Simulation summary

NTa<sub>2</sub> in P-3m1, trigonal, randomly distributed N vacancies, c = 3.0/100 per lattice site, or 9% relative to N sites only; LDA on PBEsol geometries; electronic density of states at the Fermi energy, N(E<sub>F</sub>) 0.45 states/(eV atom)
amorphous Ta2O5 with 4.7 OH per nm², reaction [C6H6N]* + MoCl5 → Cl* + [C6H6N]MoCl4 at a full inhibitor layer of aniline (bound by aniline + OH* → C6H6N* + H2O; 3.9 per nm²), less one molecule per cell,, 1.27 nm² cell; optB88-vdW//r²SCAN+rVV10 (remark: not checked against measurements; one patch of a glass that a learned potential made; the separated products may be too high; the slab has a lower form); overall reaction energy, separated reactants to separated products -0.16 eV
gas-phase reaction AlCl2(OtBu) → AlCl2 + OtBu; r²SCAN-D4//PBE0-D3(BJ) (remark: not checked against measurements); enthalpy of bond dissociation at 298 K 451.1 kJ mol⁻¹
freestanding (001)-oriented rutile TiO<sub>2</sub> (P42/mnm) film 10 cation layers thick, no adsorbates; r²SCAN+rVV10 (remark: this method missed its lab check); interlayer relaxation between cation layers 1 and 2 relative to the bulk (numbered from the surface, averaged over both faces) -44.8 %; interlayer relaxation between cation layers 2 and 3 relative to the bulk (numbered from the surface, averaged over both faces) 39.5 %; interlayer relaxation between cation layers 3 and 4 relative to the bulk (numbered from the surface, averaged over both faces) -28.5 %; interlayer relaxation between cation layers 4 and 5 relative to the bulk (numbered from the surface, averaged over both faces) 27.5 %; interlayer relaxation between cation layers 5 and 6 relative to the bulk (numbered from the surface, averaged over both faces) -24.4 %
ZrO<sub>2</sub> in the polar orthorhombic Pca2_1 structure with Al replacing 6.25% and Gd replacing 6.25% of the cations, charge-balanced by vacancies on 3.12% of the O sites, cell and ions relaxed to zero stress, single Zr<sub>28</sub>Al<sub>2</sub>Gd<sub>2</sub>O<sub>62</sub> SQS cell, single-domain state, 1 along the long axis, 3 along P measured from the fluorite phase; r²SCAN+rVV10 (remark: not checked against measurements; a more distorted form of the stress-free polar phase is lower); elastic modulus C11 300 GPa; elastic modulus C22 359 GPa; elastic modulus C33 337 GPa; elastic modulus C23 121 GPa; elastic modulus C13 100 GPa; elastic modulus C12 131 GPa
AlAs, hydrogen-on-arsenic substitution (H<sub>As</sub>), q = 0, H displaced into an interstitial–vacancy-like geometry, n<sub>def</sub> = 1 × 10²⁰ cm⁻³; r²SCAN + T-matrix and Boltzmann transport (remark: this method missed its lab check); lattice thermal conductivity κ<sub>L</sub> at 300 K in the mass-only approximation for defect scattering 55.5 W/m-K; lattice thermal conductivity at 300 K with defect scattering from force-constant changes only 24.7 W/m-K
aqueous cleavage of the Ga-O bond of Ga(OH)2(H2O)-OZn(OH)(H2O)2 (a cluster model of an oxide of In, Ga, Zn or Sn, such as IGZO or ITO) by acid hydrolysis with H3O⁺, 3 extra explicit H2O, [etchant] = 1 M, hydrolysis pathway; LC-ωPBE-D3(BJ)/SMD//B3LYP-D4 (remark: this method missed its lab check; the metal has fewer neighbors than in many solids, so may react far more easily than its film; the metal may hold too few waters; ωB97M-V's barriers on metals are below measured ones; forms with a further bridge, which can be much lower, were left out); effective activation Gibbs energy at 25 °C (maximum rise above the lowest preceding minimum, reactants included) 64.4 kJ mol⁻¹; per-bond log10 TST rate (rate in s⁻¹) for 1 M etchant at T = 25 °C 1.5
a-InGaZnO<sub>4</sub> (low density, 5.53 g/cc), O atom (of those within 4 Å) whose 1s level changes most at an O vacancy holding one H (charge +1); HSE06 ΔSCF on r²SCAN geometries (remark: not checked against measurements; a learned potential made the glass; some sites aren't minima in HSE06; some sites include a lasting rearrangement of the glass); O 1s binding energy shift scatter (1σ, 24 sites) 0.54 eV
amorphous Al2O3 with 7.2 OH per nm², dicarbonyl(methylcyclopentadienyl)(nitrosyl)molybdenum adsorbed on a full inhibitor layer of aniline (bound by aniline + OH* → C6H6N* + H2O; 4.5 per nm²), less one molecule per cell,, 1.11 nm² cell; r²SCAN+rVV10 (remark: one patch of a glass that a learned potential made; the slab has a lower form); smallest separation between an H atom of the molecule and an C atom of an inhibitor 2.60 Å; height of the precursor's Mo relative to the undisturbed layer's topmost non-H atom 1.9 Å; Bader charge of the adsorbate -0.03 e
AP-stacked bilayer HfS<sub>2</sub> along the sliding path from AbC AcB to AbC BaC, atomic planes listed from the bottom, A/B/C for anions and a/b/c for cations; rev-vdW-DF2 (remark: not checked against measurements); fixed lattice constant (a = a<sub>monolayer</sub>) 3.617 Å; change in the electrostatic potential jump, upper minus lower vacuum -94.4 mV; switchable 2D polarization (half the absolute change in out-of-plane dipole moment per unit area) 0.418 pC/m; C11 component of the monolayer's 2D stiffness tensor 83.9 N/m; C12 component of the monolayer's 2D stiffness tensor 14.4 N/m
a 3-layer stack of MoSe2 in AbA BcB CaC stacking, sites lettered from the bottom, anions in capitals, doped by two symmetric gates, carriers at 300 K, atoms held fixed; LDA (remark: not checked against measurements); carrier fraction in layer 1 (counted from the bottom) at 1×10¹³ cm⁻² electron doping 0.39; carrier fraction in layer 2 (counted from the bottom) at 1×10¹³ cm⁻² electron doping 0.44; carrier fraction in layer 3 (counted from the bottom) at 1×10¹³ cm⁻² electron doping 0.17; carrier fraction in layer 1 (counted from the bottom) at 3×10¹³ cm⁻² electron doping 0.38; carrier fraction in layer 2 (counted from the bottom) at 3×10¹³ cm⁻² electron doping 0.41; carrier fraction in layer 3 (counted from the bottom) at 3×10¹³ cm⁻² electron doping 0.20
bare Mo(110), dicarbonyl(methylcyclopentadienyl)(nitrosyl)molybdenum adsorbed, 1.12 nm² cell; RPBE//r²SCAN+rVV10 (remark: not checked against measurements; the adsorbed molecule has a nearly broken bond); E<sub>ads</sub> of the molecule (negative = bound) -3.45 eV